Simulation summary

* Au₆Zr₂Sc in C2/m, (100)-oriented surface, 8.6 Å film: r2SCAN meta-GGA density of states within about 0.2 eV of the Fermi level 0.544 states/eV per atom
* Zr2MoGe2 in P4/mbm, (100) surface, 10.2 Å film: DFT (PBEsol) density of states within about 0.2 eV of the Fermi level 0.846 states/eV per atom
* Ti₂PSe₂ in R3̄m, ultrathin sheet, 3 layers: r2SCAN+D3(BJ) density of states within about 0.2 eV of the Fermi level 0.391 states/eV per atom
* Rh₂Sc₇Se₂ in Imm2, (010)-oriented surface, 21.0 Å film: vdW-DF3-opt2 density of states within about 0.2 eV of the Fermi level 0.936 states/eV per atom
* RhIrLa₂B₂N₂ in P4̄m2, (001)-oriented surface, 7.5 Å film: r2SCAN+SOC density of states within about 0.2 eV of the Fermi level 0.268 states/eV per atom
* Al₂Sr in P6/mmm, (112̄0)-oriented surface, 11.6 Å film: DFT-LDA density of states within about 0.2 eV of the Fermi level 0.816 states/eV per atom
* ZnRhSc₂ in Fm3̄m: r2SCAN+rVV10 density of states within about 0.2 eV of the Fermi level 0.549 states/eV per atom, mean Fermi velocity 5.863 10⁵ m/s
* VTi₂C₃ in I4/mmm: MGGAC density of states within about 0.2 eV of the Fermi level 0.320 states/eV per atom
* Ba₃O₂ in I4₁md, (110)-oriented surface, 8.2 Å film: DFT (PBEsol) density of states within about 0.2 eV of the Fermi level 0.582 states/eV per atom
* MoWTaSe₆ in Cm: r2SCAN meta-GGA density of states within about 0.2 eV of the Fermi level 0.359 states/eV per atom
* GaMo₂C, (101̄0)-oriented film, about 8 Å thick, with Sn for the outermost Ga: r2SCAN meta-GGA density of states within about 0.2 eV of the Fermi level 0.616 states/eV per atom
* Ti₂HfC₃ in I4/mmm, (100)-oriented surface, 9.4 Å film: DFT (PBEsol) density of states within about 0.2 eV of the Fermi level 0.342 states/eV per atom